a-InGaZnO4 (cooling rate 270 K/ps), Zn atom (neighbours O at 1.95, 2.04 and 2.05 Å; H at 1.61 Å; nearest metal Zn at 2.75 Å; 1.61 Å from the defect) at an O vacancy holding two H (charge 0; as two H on metals; the missing O was bonded to 3 Zn; nearest metals Zn at 1.6 Å, Zn at 2.1 Å, Zn at 2.3 Å, Zn at 3.1 Å and In at 3.7 Å); r²SCAN (remark: such values missed their lab check; a learned potential made the glass; the sign means little, as η is near 1); zinc-67 quadrupolar coupling C_Q: 13.4 MHz; asymmetry ηQ of the quadrupole coupling tensor: 0.96
a-In–Ga–Zn–O with cation ratio In:Ga:Zn = 3:1:2, Zn atom (bonded to 4 O at 1.86 to 2.05 Å), quenched structure 5, no defects; HSE06 on r²SCAN geometries (remark: such values missed their lab check; a learned potential made the glass); zinc-67 quadrupolar coupling C_Q: -27.5 MHz